First-principles data

optB86b-vdW run on MgZr2 in R-3m finished: magnetic moment = 0.00 μ_B/atom
DFT-r2SCAN run on beta-aluminum titanate in Cmcm finished: magnetic moment = 0.00 μ_B/atom
DFT-r2SCAN run on spinel cobalt rhodite finished: magnetic moment = 0.00 μ_B/atom
DFT-HSE06 run on Sr₃Ag₂O₆ in I4/mmm (remark: the magnetic order is undecided) finished: magnetic moment = 0.00 μ_B/atom
DFT-r2SCAN run on BaAgGa₆ in P4/mmm finished: magnetic moment = 0.00 μ_B/atom
DFT-r2SCAN run on Hf₃Zr₂Si₄ in P4₁2₁2 finished: magnetic moment = 0.00 μ_B/atom
DFT-r2SCAN run on Mg3Ag6In in P21/m finished: magnetic moment = 0.00 μ_B/atom
DFT-r2SCAN run on Cs₃Nd(PO₄)₂ in P3̄m1 (remark: 4f moments left out) finished: magnetic moment = 0.00 μ_B/atom
r²SCAN+U run on Li5Fe5Cr2O12 in C2 finished: magnetic moment = 0.00 μ_B/atom
DFT-r2SCAN run on cubic Laves phase LuCo₂ finished: magnetic moment = 0.73 μ_B/atom
HSE06+D3 run on ZnAlSbSe in R3m finished: magnetic moment = 0.00 μ_B/atom
DFT-r2SCAN run on TaNiOs in P6₃/mmc finished: magnetic moment = 0.00 μ_B/atom
DFT-r2SCAN run on LaGaSe₂ in R3̄m finished: magnetic moment = 0.00 μ_B/atom
DFT-HSE06 run on Li2Zr12O25 in P1 finished: magnetic moment = 0.00 μ_B/atom
DFT-r2SCAN run on YbSe₂ in P4/nmm finished: magnetic moment = 0.21 μ_B/atom
r²SCAN+U run on copper germanate in R3̄ finished: magnetic moment = 0.00 μ_B/atom